- orthorhombic TiSi$_2$ (Fddd, #70), added S atom, having taken the site of one Si, which it pushed off, with a the shortest axis and c the longest: r2SCAN (remark: not checked against measurements; a lower pair with a displaced host atom isn't counted) E$_f$ − E$_f$,min for S sites, Ti-rich limit bounded by zero native defect formation energy 3.18 eV, E$_f$ − E$_f$,min for S sites, Si-rich limit bounded by zero native defect formation energy 1.52 eV, defect formation energy relative to the lowest-energy S site, with chemical potentials halfway between their extremes 2.27 eV